An F atom (bonded to Si, and to Al of the surface) of intact adsorbed SiF2 on pristine (0001) facet of α-phase Al2O3 (at a coverage of 0.73/nm²) was studied in PBEsol ΔSCF on r²SCAN+rVV10 geometries (remark: its lab check passed, but had no case like this; partly dissociated, with a bond stretched by over 18%; at best metastable, as a reacted form is lower), where its F 1s binding energy (referenced to the vacuum level of the adsorbate-free surface, calibrated to one measured line) equals 691.71 eV.

Within r²SCAN ΔSCF on HSE06 geometries, an added F atom (bonded to 1 Hf at 1.99 Å; 1.1 Å into the amorphous InGa3Zn2O8 from the interface) at an O vacancy with added F (charge +1; 1.1 Å into the amorphous InGa3Zn2O8 from the interface) in a stack of HfO2 on InGa3Zn2O8 (both amorphous) (remark: atoms' shifts narrowly missed their lab check; one small model of the interface; includes a wider rearrangement of the stack) is found to have a F 1s core-level binding energy referenced to the a-InGa3Zn2O8 VBM (calibrated against one experimental line) of 682.39 eV.

Within HSE06 ΔSCF on r²SCAN+rVV10 geometries, an F atom (bonded to B) of intact adsorbed BF3 on non-crystalline HfO2 carrying 6.7 fluorine atoms per nm² of surface (at a coverage of 0.84/nm²) (remark: its lab check passed, but had no case like this; one small patch, and a learned potential made the glass; the surface is metastable, as it has a lower form) is found to have a F 1s binding energy (referenced to the vacuum level of the adsorbate-free surface, calibrated to one measured line) of 691.75 eV.

Within HSE06 ΔSCF on r²SCAN+rVV10 geometries, an F atom (in F5W; bonded to W; F-W 1.87 Å) of the adsorbed product of the step O-H* + WF6 → O-WF5* + HF on hydroxylated hexagonal La2O3(0001), with 10.0 OH per nm² (coverage 0.83 per nm²) (remark: its lab check passed, but had no case like this; one of several forms of this termination; the surface is metastable, as it has a lower form; the product may have lower forms; a little less sure, as it converged slowly) is found to have a F 1s binding energy (referenced to the vacuum level of the adsorbate-free surface, calibrated to one measured line) of 688.39 eV.

Within HSE06 ΔSCF on HSE06+D3(BJ) geometries, an added F atom (bonded to 2 Hf at 2.08 to 2.13 Å with an angle of 105°; 1.4 Å into the amorphous HfO2 from the interface) at an O dangling bond (backed by two Hf) with F in place of the O (charge 0; 1.4 Å into the amorphous HfO2 from the interface) in a stack of amorphous HfO2 on single-layer WSe2 (remark: atoms' shifts narrowly missed their lab check; one small model of the interface) is found to have a F 1s BE with respect to the VBM of monolayer WSe2 (calibrated to one measured peak) of 684.70 eV.